Computed values

* zinc blende boron monophosphide, Ta_B, uncharged, 2 unpaired e⁻: r2SCAN on-site IFC of Ta (isotropic) 26.0 eV/Å²
* diamond cubic elemental silicon (space group Fd-3m), Ta_Si, -1 charge state with 2 unpaired e⁻: PBEsol (remark: from a small supercell, whose images affect the defect strongly) on-site IFC of Ta (isotropic) 14.9 eV/Å²
* zinc blende GeSi, Ta_Ge, ordered configuration, -1 charge state, 2 unpaired spins: HSE06 (remark: from a small supercell, whose images affect the defect strongly) on-site IFC of Ta (isotropic) 16.0 eV/Å²
* α-Al2O3 (space group R-3c), Ta on Al's site, charge +2: HSE06 on-site force constant of Ta along the softest direction 36.1 eV/Å², on-site IFC of Ta (intermediate axis) 42.6 eV/Å², on-site IFC of Ta (stiffest axis) 42.6 eV/Å²
* w-aluminium nitride, Ta_Al, uncharged, 2 unpaired e⁻: HSE06 on-site force constant of Ta along the softest direction 14.1 eV/Å², on-site IFC of Ta (intermediate axis) 32.3 eV/Å², on-site IFC of Ta (stiffest axis) 32.3 eV/Å²
* boron nitride (space group F-43m), Ta_B, charge state +2: HSE06 (remark: from a small supercell, whose images affect the defect strongly) on-site IFC of Ta (isotropic) 54.1 eV/Å²
* 3C-gallium(III) phosphide, Ta_Ga, uncharged, 2 unpaired e⁻: HSE06 (remark: from a small supercell, whose images affect the defect strongly) on-site IFC of Ta (isotropic) 17.5 eV/Å²
* monoclinic gallia, Ta_Ga, defect with net charge +2 on a six-coordinate (octahedral) Ga site: HSE06 on-site force constant of Ta along the softest direction 27.5 eV/Å², on-site IFC of Ta (intermediate axis) 32.3 eV/Å², on-site IFC of Ta (stiffest axis) 37.0 eV/Å²
* bixbyite In2O3 (space group Ia-3), Ta on In's site, C2-symmetric In site, charge +2: r2SCAN on-site force constant of Ta along the softest direction 28.7 eV/Å², on-site IFC of Ta (intermediate axis) 31.2 eV/Å², on-site IFC of Ta (stiffest axis) 32.6 eV/Å²
* 3C-carborundum, Ta_i, charge state +3: r2SCAN on-site force constant of Ta along the softest direction 25.4 eV/Å², on-site IFC of Ta (intermediate axis) 41.7 eV/Å², on-site IFC of Ta (stiffest axis) 52.1 eV/Å²
* cubic BAs (space group F-43m), interstitial Ta, charge +1: PBEsol (remark: from a small supercell, whose images affect the defect strongly) on-site force constant of Ta along the softest direction 27.4 eV/Å², on-site IFC of Ta (intermediate axis) 27.4 eV/Å², on-site IFC of Ta (stiffest axis) 38.4 eV/Å²